First-principles data

With rev-vdW-DF2//r²SCAN+rVV10, we obtain for the reaction [C6H6N]* + MoO2Cl2 → Cl* + [C6H6N]MoO2Cl at a full inhibitor layer of aniline (bound by aniline + NH2* → C6H6N* + NH3; 3.8 per nm²), less one molecule per cell, on aminated monoclinic HfO2(001), with 3.8 bridging NH2 and 3.8 bridging OH per nm² (1.06 nm² cell) (remark: not checked against measurements; the slab has a lower form) a reaction energy (from the separated reactants to the separated products) of 0.43 eV.